DFT-r2SCAN predicts that O on N's site next to Zr on Al's site in wurtzite AlN (P63mc) (in its lowest form at each charge) (remark: not checked against measurements) has a lowest principal value of the elastic dipole (positive if it expands the crystal) (charge -1, Fermi level at the valence band top) of 9.4 eV, a middle principal value of the elastic dipole (positive if it expands the crystal) (charge -1, Fermi level at the valence band top) of 22.0 eV and a highest principal value of the elastic dipole (positive if it expands the crystal) (charge -1, Fermi level at the valence band top) of 23.2 eV.
HSE06 on r²SCAN geometries gives a Ga atom (bonded to 5 O; 3.53 Å from the defect) at an O vacancy (charge 0; the missing O was bonded to 2 In and 1 Ga; nearest metals In at 1.7 Å, Ga at 1.9 Å, In at 2.4 Å, In at 3.4 Å and In at 3.4 Å) in indium gallium oxide (amorphous, 2 In per 1 Ga) (remark: such values missed their lab check; a learned potential made the glass; it may ionize in a larger cell) a quadrupole coupling C_Q of ⁷¹Ga of 14.9 MHz.
DFT-r2SCAN gives Hf on Al's site next to Hf on Al's site in alpha-Al2O3 (R-3c) (in its lowest form at each charge) (remark: the supercell may bias an open shell's anisotropy; not checked against measurements) a lowest principal value of the elastic dipole (positive if it expands the crystal) (charge -1, Fermi level at the valence band top) of 29.3 eV, a middle principal value of the elastic dipole (positive if it expands the crystal) (charge -1, Fermi level at the valence band top) of 39.8 eV and a highest principal value of the elastic dipole (positive if it expands the crystal) (charge -1, Fermi level at the valence band top) of 52.1 eV.
DD-r²SCAN predicts that a hafnium dopant on an aluminum site neighboring an oxygen vacancy in rhombohedral AlLaO3 (R-3c, no. 167) (energetically preferred configuration in each charge state) (remark: rough, as the host's stress is far from linear; not checked against measurements) has a pressure coefficient of the transition level's height above the valence band (0/-1) of 5 meV/GPa and a pressure coefficient of the transition level's depth below the conduction band (0/-1) of -14 meV/GPa.
DFT-r2SCAN gives a zinc substitutional neighboring a native silicon interstitial in Si-I (overall spin moment 0 μB when the defect charge is +2, 1 μB when it is +1) (remark: it has rearranged away from the named sites; such values missed their lab check) an emission width at 0 K (electron capture at charge +2) of 0.04 eV.
DFT-r2SCAN predicts that an In atom (bonded to 5 O; 3.51 Å from the defect) at an O vacancy (charge 0; the missing O was bonded to 3 In; nearest metals In at 1.6 Å, In at 2.0 Å, In at 2.4 Å, Zn at 3.1 Å and In at 3.5 Å) in indium zinc oxide (amorphous, 2 In per 1 Zn) (remark: such values missed their lab check, which had only other elements; a learned potential made the glass) has a quadrupole coupling C_Q of ¹¹⁵In of -201 MHz and a field-gradient asymmetry η of 0.34.
LAK on r²SCAN geometries predicts that a Ga atom (bonded to 4 O at 1.86 to 1.90 Å) in amorphous In-Ga-Zn-O (In:Ga:Zn = 1:4:1) (quenched, defect-free, sample ID 5) (remark: such values missed their lab check; a learned potential made the glass; the sign means little, as η is near 1) has a quadrupole coupling C_Q of ⁷¹Ga of 17.5 MHz.
LAK on r²SCAN geometries gives a Ga atom (neighbours O at 1.83, 1.87, 1.87 and 1.88 Å; nearest metal Ga at 2.97 Å; 4.08 Å from the defect) at an O vacancy with one H 3.4 Å away (charge 0; as H on metal; the missing O was bonded to 3 Ga; the metals nearest to the vacant site are Ga at 2.2 Å, Ga at 2.4 Å, Ga at 2.6 Å, Ga at 3.1 Å and Ga at 3.3 Å) in amorphous Ga2O3 (remark: not checked against measurements; a learned potential made the glass; the isotropic part lacks core polarization; this form is never the stable one in HSE06) an isotropic ⁶⁹Ga hyperfine coupling of 35.7 MHz, a principal ⁶⁹Ga hyperfine value (smallest in size) of 33.1 MHz, a principal ⁶⁹Ga hyperfine value (middle in size) of 33.4 MHz and a principal ⁶⁹Ga hyperfine value (largest in size) of 40.7 MHz.
harmonic transition-state theory on RPBE//rev-vdW-DF2 predicts that the reaction Si2Cl6* → 2 SiCl3* on Si-terminated CoSi2(111) precovered with 3.4 acac per nm² (1.49 nm² cell, acac: acetylacetonate) (remark: the surface itself rearranges; the layer rearranges into a lower form than its reference; the layer has a lower arrangement that the search missed; counts from the reactant's rearranged layer; the top may be too high, as its layer is in a higher form than the reactant's; the barrier may be too low, as DFT didn't follow the whole path; may be too fast, as any rise to the separated fragments isn't counted; the reactant is unbound in this method, so this means little) has a log10 of the forward rate constant in s⁻¹ (200 °C) of -4.2, a log10 of the forward rate constant in s⁻¹ (300 °C) of -1.0 and a log10 of the forward rate constant in s⁻¹ (400 °C) of 1.2.
HSE06 ΔSCF gives an O atom (bonded to 1 Si at 1.58 Å and 1 Ga at 1.85 Å with an angle of 115°; 2.6 Å from the defect's centre; 1.4 Å into the amorphous SiO2 from the interface at the N face (000-1) of GaN) at an O vacancy (charge 0; 1.7 Å into the amorphous SiO2 from the interface at the N face (000-1) of GaN) in a stack of SiO2 on the polar faces of GaN (remark: atoms' shifts narrowly missed their lab check; one small model of the interface) a core-level O 1s binding-energy shift (relative to the mean line inside the amorphous SiO2 without the defect) of -1.64 eV.
r²SCAN+rVV10 gives the band of the O-H stretch of weakly hydrogen-bonded OH bonded to Si (the lower in wavenumber of 2 such; one mode per cell) at the reacting site after the step Hf-O-H* + AlMe3 → Hf-O-AlMe2* + CH4 (earlier: HfCl4 binds at O-H and loses Cl as HCl, then H2O replaces the grafted group's Cl with OH, releasing HCl (three times)) on α-cristobalite SiO2(101) surface with 4.9 single silanol groups per nm² (1.6 nm² surface cell) (remark: not checked against measurements; the product may have lower forms) an infrared intensity (per cell, field normal to the surface) of 150 km/mol.
rev-vdW-DF2 on r²SCAN+rVV10 geometries predicts that the reaction P=O + H2 → P(H)-OH of one molecule with one P=O bond in borophosphosilicate glass (BPSG) with 3 B and 2 P atoms per 14 Si atoms (Si28B6P4O75 cell) (at one 1.46 Å bond picked for a low transition state, with the attacked P bonded to O at 1.46, O at 1.56, O at 1.57 and O at 1.58 Å, and the double bond's O to 1 P) (remark: barely checked against measurements; the glass is a bond-switching model; other bonds change too; probably about 0.2 eV too low, to judge by coupled cluster on molecules; the highest of 2 saddles) has a transition-state energy (relative to the free gas and the empty glass) of 1.41 eV and an activation barrier (from the molecule's lowest state beside the bond) of 1.12 eV.
optB88-vdW//rev-vdW-DF2 gives the reaction Ni(CH2CHCH2)(Cp)* → Ni(CH2CHCH)(Cp)* + H* on Ni-terminated δ-Ni2Si(100) (axes b < a < c) precovered with 1.9 CH2CHCH2 per nm² (supercell area of 1.05 nm²) (remark: the same calculation in rev-vdW-DF2 missed its lab check on clean surfaces' barriers; the layer rearranges into a higher form than its reference, and a lower one may exist; it binds differently on the clean surface) an energy of the transition state less that on the clean surface, both relative to the gas of 1.37 eV.
harmonic transition-state theory on RPBE//rev-vdW-DF2 gives the reaction Rh(MeCp)(chd)* → Rh(chd)* + (MeCp)* on Rh(211) precovered with 7.9 NH per nm² (1.78 nm² cell, chd: 1,3-cyclohexadiene) (remark: getting through the layer probably has a higher barrier; may be too fast, as any rise to the separated fragments isn't counted; the reactant is unbound in this method, so this means little) a log10 of the forward rate constant in s⁻¹ (200 °C) of -12.0, a log10 of the forward rate constant in s⁻¹ (300 °C) of -8.0 and a log10 of the forward rate constant in s⁻¹ (400 °C) of -5.2.
LAK on r²SCAN geometries gives a Ga atom (bonded to 4 O at 1.79 to 1.92 Å) in amorphous In-Ga-Zn-O (In:Ga:Zn = 5:1:6) (quenched, defect-free, sample ID 6) (remark: such values missed their lab check; a learned potential made the glass) a quadrupole coupling C_Q of ⁷¹Ga of 19.3 MHz.
DFT-r2SCAN predicts that an O atom (bonded to 4 In; 3.10 Å from the defect) at an O vacancy holding one H (charge +1; as H on metal; the missing O was bonded to 4 In; nearest metals In at 2.0 Å, In at 2.1 Å, In at 2.2 Å, In at 2.9 Å and In at 3.5 Å) in amorphous In2O3 (remark: not checked against measurements; a learned potential made the glass; without the cell's charged background, about 0.2 eV higher per unit of positive charge; with the core hole its sign may differ) has an initial-state O 1s binding-energy shift (relative to its element's mean in the defect-free film) of 0.21 eV and an initial-state O 1s binding-energy shift (relative to the same atom without the defect) of -0.01 eV.